Task: estimate the PET-MAD-S 1.6 (machine-learned potential) result for Mg2NiN2 (C2/m) (+3% equibiaxial strain in (001), other strain components zero).
Answer: lowest optical phonon at the zone centre (negative if imaginary) 133.7 cm⁻¹

Q: What does DFT (PBEsol) give for LaZnPO (R-3m) (uniaxially strained by -1.5% along [11-20])?
A: The energy relative to the unstrained cell is 1.907 meV/atom and the uniaxial stress, positive in tension is -2.276 GPa.

Task: estimate the DFT (PBEsol) result for HfAuGa (F-43m).
Answer: volume 19.8 Å³ per atom

Task: estimate the hybrid DFT (HSE06) result for TaAu5 (C2/m) (remark: without LO-TO splitting).
Answer: top optical phonon 156 cm⁻¹

Task: estimate the SevenNet-l3i5+D3(BJ) (machine-learned potential) result for BeS (P-3m1).
Answer: lowest optical phonon at the zone centre (negative if imaginary) 152.0 cm⁻¹

Task: estimate the MS-PBEl result for TiNb3B4 (Cm).
Answer: energy of formation -0.82 eV per atom

Experimentally, Si0.5Ge0.5 (alloy, amorphous) has an optical gap of 1.43 eV (film, hydrogenated a-Si,Ge:H, about 50 at.% Ge, magnetron sputtered, Tauc plot).
Q: What does HSEsol give for ordered Si0.5Ge0.5 (P-6m2)?
A: The calculated band gap is 0.85 eV.

Q: What does SevenNet-0 (machine-learned potential) give for ZrMoTiTe6 (R3) (remark: doubtful: it includes the strain energy of another functional's geometry)?
A: The energy of formation is -0.63 eV per atom.

Q: What does DFT (r2SCAN) give for Zr2FeIn (P4/mmm) (remark: doubtful: it relaxed to a cell whose proportions differ from the given one's by over 8%)?
A: The lowest optical phonon at the zone centre (negative if imaginary) is 100.7 cm⁻¹.

Q: What does DFT (PBEsol) give for Be2HgZnTe4 (P3m1)?
A: The mean electron mass is 0.11 electron masses.

Q: What does DFT (r2SCAN) give for AgMg3Zn2 (Amm2)?
A: The calculated band gap is 0.00 eV.

Q: What does hybrid DFT (HSE06) give for Sc3CoNiZn (I4/mmm)?
A: The calculated band gap is 0.00 eV.